| crystal | case | theory | remark | ⁷¹Ga quadrupolar coupling constant C_Q [MHz] |
|---|---|---|---|---|
| low-density amorphous InGaZnO4 (5.53 g/cm³) | Ga atom (bonded to 5 O; 3.36 Å from the defect) at interstitial H (charge -1; as H on metal; nearest metals Zn at 1.6 Å, Zn at 2.0 Å, Zn at 2.6 Å, Ga at 3.1 Å and Ga at 3.2 Å) | HSE06 on r2SCAN geometries | such values missed their lab check; a learned potential made the glass; usually not the lowest form at this charge | 21.7 |